Simulation summary

Formula & Symmetry & Case & Method & Remark & Result \\
\hline
R3c BiFeO3(11-20) on P-4m2 AlInP2(112) [zincblende (110)] & - & - & r²SCAN+rVV10 & - & interface dipole (ID) -0.97 eV \\
ZrP2O7 & Pnnm & Cl_O center, lattice site 8h, frac. coords 0.2 0.93 0.27, in the growth limit where the defect forms most readily & r²SCAN with HSE06 band edges & The perfect crystal gains by a distortion that a defect or a carrier set off in another calculation, so it is probably unstable at 0 K, and these numbers are for the undistorted form & energy of defect formation with the Fermi level at the gap centre 0.39 eV \\
Bi2WO4(TeO3)2 & C2/c & Pb on Bi's site, in the growth that favours it most & r²SCAN+rVV10 with HSE06 band edges & further charges may be stable & energy of defect formation with the Fermi level at the gap centre 0.15 eV \\
As8Te9 & R-3m & electrons in the conduction band & r²SCAN + SOC & The undoped crystal's own electrons and holes change the coefficient by 10 μV/K or more up to 10¹⁹ per cm³ at 300 K, up to 10²⁰ at 600 K and up to 10²⁰ at 900 K, and the second set's often at heavier doping and lower temperature too. Those values hang on the overlap, and on giving electrons and holes the same relaxation time. r2SCAN can close a real gap. HSE06 gives these bands no gap & Seebeck coefficient S at T = 900 K and doping concentration 1e+18 cm⁻³ -36 μV K⁻¹; Seebeck coefficient S at T = 900 K and doping concentration 1e+19 cm⁻³ -41 μV K⁻¹ \\
AuYGeTe3 & Cmcm & - & r²SCAN+rVV10 & - & EFG V_zz (Ge) 0.16 ×10²¹ V/m²; asymmetry parameter of the electric field gradient at Ge 0.07; size of the Ge NMR quadrupolar coupling C_Q 0.777 MHz; frequency of the uppermost Ge NQR line 0.129 MHz \\
CaBi & P63/mmc & - & r²SCAN+rVV10 & - & luminous transmittance T_lum for a 10 nm thin film 59 % \\
AuRb3O & P6_3/mmc & - & r²SCAN+rVV10 & - & EFG V_zz (Au) -2.08 ×10²¹ V/m²; asymmetry parameter of the electric field gradient at Au 0.00 \\
AlCuSeS & I2_12_12_1 & - & r2SCAN meta-GGA & - & Kurtz–Perry effective second-harmonic generation coefficient d_KP 2.03 pm/V; maximum second-order NLO coefficient d for co-polarized fundamental and SH waves 2.78 pm/V; nonlinear optical Miller delta δ_M 0.012 pm/V \\